zinc-blende BeS [F-43m] was studied in RPA@r2SCAN, where its total energy per atom referenced to the wurtzite (B4) structure equals -5.94 meV per atom.
Within WC, AlN [R3m] (remark: doubtful: it includes the strain energy of another functional's geometry) is found to have a total energy per atom referenced to the wurtzite (B4) structure of 13.93 meV per atom.
zinc-blende MgSe [F-43m] was studied in PBEsol, where its total energy per atom referenced to the wurtzite (B4) structure equals 5.75 meV per atom.
wurtzite CdO (Cmc21 symmetry before relaxation) was studied in RPA@r2SCAN, where its total energy per atom referenced to the wurtzite (B4) structure equals -0.070 meV per atom.
NaCl-type LaN was studied in r2SCANh (remark: doubtful: it includes the strain energy of another functional's geometry), where its total energy per atom referenced to the wurtzite (B4) structure equals -16.08 meV per atom.